| Formula | Case | Method | Remark | Relative weight of the specified vibration in the band [%] |
|---|---|---|---|---|
| hydroxylated α-cristobalite SiO2(101) (single silanols, 4.9 OH/nm²) | band of the Si-O stretch of OH bonded to Hf and Si (mixed with the motion of the slab's own bonds; one mode per cell) at the reacting site after the step O-H* + HfCl4 → O-HfCl3* + HCl, 1.6 nm² cell | r2SCAN+rVV10 | the product may have lower forms; less sure, as it couples to atoms that were held | 66 |